Simulation summary

hydroxylated hexagonal La$_{2}$O$_{3}$(0001) (10.0 OH/nm²), Cl atom (bonded to 2 La of the surface; accepting 3 H bonds from O) of reacted SiMe3Cl (split into C3H9Si (on O) and Cl (on La)), coverage 0.83 per nm² by r²SCAN+rVV10 (remark: one of several forms of this termination; the surface is metastable, as it has a lower form; other products may be lower) -> closest Cl–La contact distance to the surface 3.18 Å, maximum Cl–La bond distance to the substrate 3.27 Å, shortest HB length r$_{HB}$ (H to acceptor, accepted from O–H) 2.34 Å, z coordinate relative to the highest non-hydrogen atom of the slab without adsorbate 0.9 Å